First-principles data

hydroxylated α-cristobalite SiO₂(101) (single silanols, 4.9 OH/nm²), band of the O-H stretch of weakly hydrogen-bonded OH bonded to Si (one mode per cell) at the reacting site before the step O-Ru(C5H5)(CO)2* + H2O → O-Ru(OH)(CO)2* + CpH (earlier: RuCpEt(CO)2 binds at O-H and loses Et as C2H6), 1.6 nm² surface cell
functional: PBEsol
remark: such values missed their lab check in r2SCAN+rVV10
harmonic normal-mode frequency: 3686 cm^-1

non-crystalline In–Ga–Zn oxide with [In]:[Ga]:[Zn] = 2:3:1, H atom (neighbours Zn at 1.72 Å (which has 4 O), In at 1.93 Å (3 O); nearest O at 2.43 and 2.47 Å) at an O vacancy holding one H (charge 0; as H on metal; the missing O was bonded to 2 In, 1 Ga and 1 Zn; nearest metals In at 2.0 Å, Zn at 2.2 Å, Ga at 2.4 Å, In at 2.9 Å and Ga at 3.5 Å)
functional: LAK on r2SCAN geometries
remark: a learned potential made the glass; it may ionize in a larger cell; this form is never the stable one in HSE06
s-like net spin within the atom's PAW radius: 0.027 electrons

V_O with 2 Al replacing 2 adjacent Hf near the a-HfO₂/a-InGaZnO₄ interface, distance from interface 1 into the amorphous HfO₂: 0.0 Å
functional: HISS
remark: one site in one model; includes a wider rearrangement of the stack; a lower structure may be missing; a hybrid's energy for a metal is a doubtful reference; not checked against measurements
passivation reaction energy (negative if exothermic) exchanging atoms with fcc Al and hcp Hf (Fermi level at mid-gap of amorphous InGaZnO4): 7.60 eV

β-Si3N4(0001) with 6.0 NH2 and 6.0 NH per nm², band of the bend of NH bonded to Hf and Si (one mode per cell) at the reacting site after the step N-H* + N-HfCl3* → (N)2HfCl2* + HCl (earlier: HfCl4 binds at N-H and loses Cl as HCl), 1.5 nm² cell
functional: PBEsol
remark: not checked against measurements; another conformer than in r2SCAN+rVV10; the product may have lower forms; rough, from few k-points
in-plane infrared intensity I_x + I_y per cell: 280 km/mol

O vacancy near the interface of amorphous Al₂O₃ on the (001) surface of bixbyite In₂O₃, interface 2, 7.2 Å deep in bixbyite In₂O₃, In coordination 4
functional: HISS
remark: one site in one model; the same calculation in HSE06 missed its lab check
ε(+2/+1) above E_V of bixbyite In₂O₃: 3.47 eV
ε(+1/0) above E_V of bixbyite In₂O₃: 3.47 eV

H interstitial in amorphous In-Sn-Zn-O (In:Sn:Zn = 1:1:1), total charge -1, hydroxyl O with neighbours Sn (2.12 Å) and In (2.22 Å), 2.13 Å between H and the next O
functional: r2SCAN
remark: a learned potential made the glass; this method's wavenumbers just missed their lab check
harmonic ν(O-H): 3549 cm^-1
r(O–H): 0.978 Å
H Bader charge: 0.60 e

Mo (Im-3m), W-C pair (W on Mo's site and interstitial C), 108-site supercell, 4.84 Å apart, sharing 1 host neighbour, C beside 6 Mo
functional: PBEsol on rescaled r2SCAN geometries
remark: not checked against measurements
E_bind (> 0 attractive, < 0 repulsive): 0.010 eV

the reaction IrCl(CO)3* → IrCl(CO)2* + CO* on Si-terminated IrSi(011) (axes b < a < c) precovered with 7.6 CH3 per nm², 1.57 nm² cell
functional: harmonic transition-state theory on optB88-vdW//rev-vdW-DF2
remark: the same calculation in rev-vdW-DF2 missed its lab check on clean surfaces' barriers; an adsorbed state may be short-lived; the layer rearranges into a higher form than its reference, and a lower one may exist; may be too fast, as any rise to the separated fragments isn't counted
log10(k_1/s⁻¹), forward step, T = 200 °C: -1.4
log10(k_1/s⁻¹), forward step, T = 300 °C: 0.6
log10(k_1/s⁻¹), forward step, T = 400 °C: 2.0

wurtzite Al₀.₆₇Sc₀.₃₃N(0001) film sandwiched between two Mo(110) electrodes under short-circuit boundary conditions, 8 cation planes thick, ordered alloy with zigzag chains of the rarer cation, bcc Mo strained to fit the film, abrupt single-domain model, with Hf in place of all the outermost cations at its top interface, polarized away from the top interface, planes counted from the interface that the polarization points away from
functional: r2SCAN+rVV10
remark: not checked against measurements
electronic density of states D(E_F) in cation layer 1: 0.27 per eV per cation
electronic density of states D(E_F) in cation layer 2: 0.019 per eV per cation
electronic density of states D(E_F) in cation layer 3: 0.0014 per eV per cation
electronic density of states D(E_F) in cation layer 4: 0.00019 per eV per cation
electronic density of states D(E_F) in cation layer 5: 0.00026 per eV per cation
electronic density of states D(E_F) in cation layer 6: 0.0013 per eV per cation

non-crystalline In–Ga–Zn oxide with [In]:[Ga]:[Zn] = 3:2:1, In atom (bonded to 5 O; 2.57 Å from the defect) at interstitial H (charge +1; as a hydroxyl; nearest metals In at 2.3 Å, In at 2.5 Å, In at 2.6 Å, Zn at 2.7 Å and In at 2.8 Å)
functional: r2SCAN
remark: such values missed their lab check, which had only other elements; a learned potential made the glass
¹¹⁵In quadrupolar coupling constant C_Q: 254 MHz
EFG tensor asymmetry: 0.37

hydroxylated bixbyite In₂O₃(111), OH_br density = 3.4 nm⁻² (br = bridging), reaction O-H* + O-InCl2* → (O)2InCl* + HCl (later ligand exchange; following O-H* + InCl3 → O-InCl2* + HCl; the grafted In is bonded to one O and one OH of the surface), 1.78 nm² supercell
functional: transition-state theory on RPBE//r2SCAN+rVV10
remark: r2SCAN+rVV10 missed its lab check on barriers
log₁₀ of the first-order rate constant for barrier crossing at 100 °C, in s⁻¹: -16.7
log₁₀ of the first-order rate constant for barrier crossing at 200 °C, in s⁻¹: -10.3
log₁₀ of the first-order rate constant for barrier crossing at 300 °C, in s⁻¹: -6.2
log₁₀ of the first-order rate constant for barrier crossing at 400 °C, in s⁻¹: -3.3

amorphous InGaZnO4 with 6.9 OH per nm², band of the Al-C stretch of CH3 bonded to Al (mixed with the skeletal bend at Al bonded to C and three O; rock of CH3 bonded to Al; one mode per cell) at the reacting site before the step O-AlMe(OiPr)* + H2O → O-Al(OH)(OiPr)* + CH4 (earlier: AlMe2(OiPr) monomer binds at O-H and loses Me as CH4), 1.2 nm² cell
functional: rev-vdW-DF2
remark: one small patch, and a learned potential made the glass
d_avg of the bonds involved in the stretching mode: 1.955 Å